Calculated properties

SnCuAgSe₃ [Cm], +1.5% [100] uniaxial strain
functional: PBE+D3
remark: doubtful
density of states within about 0.2 eV of the Fermi level: 0.103 states/eV per atom

ordered Mg₀.₅Zn₀.₅Se [P3m1], +0.75% [11-20] uniaxial strain
functional: GGA-PBE
hole mass (harmonic mean over directions): 0.345 m_e
energy relative to the unstrained cell: 0.220 meV/atom
uniaxial stress, positive in tension: 0.411 GPa

cubic HfPbO₃ [Pm-3m]
functional: LDA
remark: doubtful
hole mass (harmonic mean over directions): 0.465 m_e

Pb2F2ClBr [P4mm]
functional: PET-MAD-S 1.6 (machine-learned potential)
remark: without LO-TO splitting
highest zone-center phonon frequency: 280 cm-1

ordered AlAs₀.₅Sb₀.₅ [P3m1], biaxially strained by -3% in the (0001) plane
functional: PET-OMat-S (machine-learned potential)
volume: 26 Å³/atom

Sn₆Cu₅Au [P-3m1], at a pressure of 8 GPa
functional: GGA-PBEsol
density of states within about 0.4 eV of the Fermi level: 0.294 states/eV per atom

ordered In₀.₂₅Ga₀.₂₅Al₀.₅Sb [Pmm2], at a pressure of 2 GPa
functional: GGA-PBEsol
hole mass (harmonic mean over directions): 0.114 m_e

Nb₂CPb [P6₃/mmc]
functional: GGA-PBEsol
remark: without LO-TO splitting
highest zone-center phonon frequency: 645 cm-1

NiCo₅Ir₂ [C2/m], -0.8% [100] uniaxial strain
functional: GGA-PBEsol
lattice constant a: 8.633 Å
lattice constant b: 5.140 Å
lattice constant c: 4.343 Å
density: 13.40 g/cm³
mean distance to the nearest neighbour: 2.512 Å
shortest distance from Ir to its first shell of neighbours: 2.511 Å

Nb₂Ti₄CN₅ [P-3m1]
functional: GGA-PBEsol
formation energy: -1.5 eV/atom

Bi₂AuAgK₄ [C2/m], biaxially strained by -1% in the (100) plane
functional: SevenNet-0 (machine-learned potential)
volume: 36 Å³/atom

hcp Cu
functional: GGA-PBEsol
density of states within about 0.2 eV of the Fermi level: 0.322 states/eV per atom
mean Fermi velocity: 10.04 10⁵ m/s